Calculated properties

| crystal | space group | case | functional | remark | volume [Å³ per atom] |
|---|---|---|---|---|---|
| rhombohedral ordered Hf0.5Zr0.5Mo2N3 | R3, No. 146 | - | DFT (PBE) | - | 11 |
| orthorhombic ordered Sn0.5Si0.5O2 | Imm2, No. 44 | - | rigid-ion Morse (force field) | - | 23 |
| orthorhombic In1 N3 Y2 | Immm, No. 71 | - | DFT (PBEsol) | - | 14 |
| orthorhombic Nb1 Re1 S2 Te2 | Pmn21, No. 31 | (001)-plane biaxial strain: -1.2% | rev-vdW-DF2 | - | 22 |
| monoclinic Mo1 S1 Se1 | C2/m, No. 12 | (100)-plane biaxial strain: +1% | r2SCAN+D3(BJ) | - | 20 |
| monoclinic Fe3 Lu2 Ru3 Si4 | P2/m, No. 10 | - | DFT (PBEsol) | - | 14 |
| tetragonal ordered BaZr0.5Ti0.5O3 | P4mm, No. 99 | (001)-plane biaxial strain: +3% | DFT (PBEsol) | - | 14 |
| trigonal Al1 Co1 Cu1 | P3m1, No. 156 | - | EAM (force field) | doubtful: it relaxed to a cell whose proportions differ from the given one's by over 8% | 13 |
| CaLa2Cu2O6 | I4/mmm | - | SevenNet-0 (machine-learned potential) | - | 13 |
| cubic Cu3 Si1 | Pm-3m, No. 221 | - | DFT (PBE) | - | 12 |
| tetragonal Pb4 Se5 Sn1 | I4/mmm, No. 139 | -0.8% uniaxial deformation along [001] | DFT (PBE) | - | 29 |
| W3MoS4Se4 | Cm | +1.6% biaxial strain in the (100) plane | GFN1-xTB (tight binding) | - | 19 |